With ωB97M-V//ωB97X-D3(BJ), we obtain for the gas-phase dissociation Se(SiMe3)Cl⁻ → SeCl⁻ + SiMe3 (remark: not checked against measurements) a D(0 K) of 2.78 eV.
Calculations on the gas-phase dissociation SnMeEt⁻ → SnMe + C2H5⁻ with ωB97M-V//ωB97X-D3(BJ) (remark: not checked against measurements) yield a D(0 K) of 3.15 eV.
Calculations on the gas-phase dissociation TiCl2(NEtMe)⁺ (rearranged) → TiCl2 + NEtMe⁺ (rearranged) with ωB97M-V//ωB97X-D3(BJ) (remark: not checked against measurements) yield a D(0 K) of 0.99 eV.
With ωB97M-V//ωB97X-D3(BJ), we obtain for the gas-phase dissociation SiPhF2⁻ → SiPhF + F⁻ (remark: not checked against measurements) a D(0 K) of 3.54 eV.
With ωB97M-V//ωB97X-D3(BJ), we obtain for gas-phase bond cleavage in HfOI⁻ yielding HfI + O⁻ (remark: not checked against measurements) a D(0 K) of 8.07 eV.
With ωB97M-V//ωB97X-D3(BJ), we obtain for the gas-phase dissociation Hf(NMe2)2(OH)⁻ → Hf(NMe2)(OH)⁻ + NMe2 (remark: not checked against measurements) a D(0 K) of 3.84 eV.
Calculations on the gas-phase dissociation AsH(NMe2)⁺ → As(NMe2) + H⁺ with ωB97M-V//ωB97X-D3(BJ) (remark: not checked against measurements; a ground state's spin is unsure) yield a D(0 K) of 9.60 eV.
With ωB97M-V//ωB97X-D3(BJ), we obtain for the gas-phase dissociation Mo(CO)3(CNMe)⁺ → Mo(CO)3 + CNMe⁺ (CNMe: methyl isocyanide) (remark: not checked against measurements; far from the other functionals) a D(0 K) of 6.21 eV.